Task: estimate the r2SCAN result for a (110)-oriented Y₃Au₂Zn surface [P4/mmm] (7.5 Å thick film).
Answer: mean nearest-neighbour distance 3.005 Å, geometric slab thickness excluding atomic radii 5.072 Å and minimum distance between any two atoms 2.930 Å

Task: estimate the r2SCAN result for the (010) surface of Hf2NiSi2 [C2/m] (7.7 Å film).
Answer: mean nearest-neighbour distance 2.439 Å, geometric slab thickness excluding atomic radii 6.127 Å and minimum distance between any two atoms 2.202 Å